Simulation summary

HfPd3Si5 [Imm2] was studied in mBEEF, where its enthalpy of formation equals -0.29 eV/atom.

Within RPA@r²SCAN, KSbTe2 [R3m] (remark: doubtful: it includes the strain energy of another functional's geometry) is found to have an enthalpy of formation of -0.56 eV/atom.

Within LDA, NaAuH2S2 [Pm] (remark: doubtful: it includes the strain energy of another functional's geometry) is found to have an enthalpy of formation of -0.39 eV/atom.

Ni3CuIn2 [P3m1] was studied in BEEF-vdW (remark: doubtful: it includes the strain energy of another functional's geometry), where its enthalpy of formation equals 0.27 eV/atom.